Simulation summary

compound & symmetry & method & result \\
\hline
Ba$_{3}$Nb$_{4}$O$_{12}$ & Im$\bar{3}$m & r2SCAN meta-GGA & Ba 5p orbital occupancy per atom 5.9; mean energy of the filled barium 5p states measured from the Fermi level -13.15 eV; Nb 4d orbital occupancy per atom 2.7; mean energy of the filled niobium 4d states measured from the Fermi level -5.60 eV; O 2p orbital occupancy per atom 4.9; mean energy of the filled oxygen 2p states measured from the Fermi level -5.07 eV \\
MgIrSn$_{3}$ & C2/m & r2SCAN meta-GGA & Ir 5d orbital occupancy per atom 8.3; mean energy of the filled iridium 5d states measured from the Fermi level -2.82 eV; Sn 5s orbital occupancy per atom 1.5; mean energy of the filled tin 5s states measured from the Fermi level -7.19 eV; Sn 5p orbital occupancy per atom 2.7; mean energy of the filled tin 5p states measured from the Fermi level -3.22 eV \\
Ba3Sr3Sb2N2 & P63/mmc & r2SCAN+rVV10 & Ba 5p orbital occupancy per atom 5.9; occupied Ba 5p band centre relative to the VBM -13.19 eV; Sb 5s orbital occupancy per atom 1.8; occupied Sb 5s band centre relative to the VBM -8.21 eV; Sb 5p orbital occupancy per atom 4.9; occupied Sb 5p band centre relative to the VBM -1.44 eV \\
BiWSbO$_{6}$ & C2 & r2SCAN meta-GGA & Bi 6s orbital occupancy per atom 1.8; occupied Bi 6s band centre relative to the VBM -8.26 eV; Bi 6p orbital occupancy per atom 1.3; occupied Bi 6p band centre relative to the VBM -3.71 eV; W 5d orbital occupancy per atom 3.1; occupied W 5d band centre relative to the VBM -4.90 eV \\
ScVAs & Pnma & r2SCAN meta-GGA & As 4p orbital occupancy per atom 3.9; mean energy of the filled arsenic 4p states measured from the Fermi level -4.09 eV \\
C$_{2}$H$_{5}$ClN$_{4}$ & P2$_{1}$/c & r2SCAN+rVV10 & Cl 3p orbital occupancy per atom 5.7; occupied Cl 3p band centre relative to the VBM -0.43 eV \\
Sc$_{4}$GaC$_{2}$Bi & P$\bar{6}$m2 & r2SCAN meta-GGA & Sc 3d orbital occupancy per atom 1.7; Ga 4s orbital occupancy per atom 1.4; mean energy of the filled gallium 4s states measured from the Fermi level -5.48 eV; Ga 4p orbital occupancy per atom 2.3; mean energy of the filled gallium 4p states measured from the Fermi level -1.51 eV; C 2p orbital occupancy per atom 3.5 \\
BaMg$_{9}$Ga$_{3}$ & C2/m & r2SCAN meta-GGA & Ba 5p orbital occupancy per atom 6.0; mean energy of the filled barium 5p states measured from the Fermi level -13.68 eV; Ga 4s orbital occupancy per atom 1.6; mean energy of the filled gallium 4s states measured from the Fermi level -6.13 eV; Ga 4p orbital occupancy per atom 3.4; mean energy of the filled gallium 4p states measured from the Fermi level -2.56 eV \\